hexagonal B1 Ba1 F1 O3 Zn1 (P$\bar{6}$); r2SCAN+rVV10; net magnetic moment 0.00 μB per atom
Pr3CuSi2 (Pnma); r2SCAN (remark: 4f moments left out); net magnetic moment 0.30 μB per atom
monoclinic Cs3 Ge1 Se3 (C2/m); r2SCAN; net magnetic moment 0.00 μB per atom
rhombohedral Au3 K3 Sb2 (R$\bar{3}$m); r2SCAN+rVV10; net magnetic moment 0.00 μB per atom
hexagonal Ba5 In1 Zn5 (P$\bar{6}$m2); r2SCAN; net magnetic moment 0.00 μB per atom
monoclinic Ag3 Ge1 P7 (P2$_{1}$/m); r2SCAN; net magnetic moment 0.00 μB per atom
orthorhombic Ba1 Ca2 O7 Sn2 (Cmc2$_{1}$); r2SCAN; net magnetic moment 0.00 μB per atom
Ag2CdGeTe4 (I-4); r2SCAN; net magnetic moment 0.00 μB per atom
rhombohedral ordered ZnSe$_{0.2}$S$_{0.8}$ (R3m); r2SCAN+rVV10; net magnetic moment 0.00 μB per atom
orthorhombic Ga2 Sb1 Sc5 (Cmcm); r2SCAN+rVV10; net magnetic moment 0.00 μB per atom
triclinic Cd7 Hg8 Nb1 S8 Te8 (P1); r2SCAN+rVV10 (remark: the magnetic order is undecided); net magnetic moment 0.00 μB per atom
tetragonal Au1 Fe1 Pd6 (P4/mmm); r2SCAN; net magnetic moment 0.66 μB per atom
monoclinic Hg7 Mo1 Te16 Tl16 (Cm); r2SCAN+rVV10; net magnetic moment 0.00 μB per atom
tetragonal Ba2 Ge2 Mg1 O7 (P$\bar{4}$2$_{1}$m); r2SCAN; net magnetic moment 0.00 μB per atom
L12 ScIr$_{3}$; r2SCAN+rVV10; net magnetic moment 0.00 μB per atom
monoclinic hydrazine bisborane (H$_{10}$B$_{2}$N$_{2}$) (Pc); r2SCAN; net magnetic moment 0.00 μB per atom
cubic silver(I) phosphate; r2SCAN; net magnetic moment 0.00 μB per atom
monoclinic ordered Zr$_{0.5}$Ti$_{0.5}$Te$_{2}$ (P2/m); optB86b-vdW; net magnetic moment 0.00 μB per atom
SrAg2Au (I4/mmm); r2SCAN-L; net magnetic moment 0.00 μB per atom
GeSbSe (C2/m); r2SCAN+rVV10; net magnetic moment 0.00 μB per atom
cubic ordered Hg$_{0.75}$Zn$_{0.25}$S (P$\bar{4}$3m); r2SCAN+rVV10; net magnetic moment 0.00 μB per atom
rhombohedral O16 Pt1 Zn7 (R$\bar{3}$); r2SCANh (remark: the magnetic order is undecided); net magnetic moment 0.00 μB per atom
YCu6In6 (Immm); r2SCAN; net magnetic moment 0.00 μB per atom
orthorhombic Ho1 Zn2 (Imma); r2SCAN (remark: 4f moments left out); net magnetic moment 0.00 μB per atom
rhombohedral ordered K$_{0.5}$Na$_{0.5}$BiTi$_{2}$O$_{6}$ (R3); r2SCAN; net magnetic moment 0.00 μB per atom
Ag8Hg3PtGe4Te8S8 (C2); r2SCAN; net magnetic moment 0.00 μB per atom
triclinic La7 Nb24 O72 Pd1 (P1); r2SCAN (remark: the magnetic order is undecided); net magnetic moment 0.01 μB per atom
CaV3O8 (C2/m); HSE06 (remark: the magnetic order is undecided); net magnetic moment 0.08 μB per atom
monoclinic Co6 Fe1 Ge3 (P2$_{1}$/m); r2SCAN; net magnetic moment 1.16 μB per atom
Lu3CuO6 (P-1); r2SCAN+U; net magnetic moment 0.00 μB per atom
orthorhombic zinc phosphinate (Zn(H$_{2}$PO$_{2}$)$_{2}$) (Pmma); r2SCAN+rVV10; net magnetic moment 0.00 μB per atom
YMoN2 (P2/c); r2SCAN; net magnetic moment 0.00 μB per atom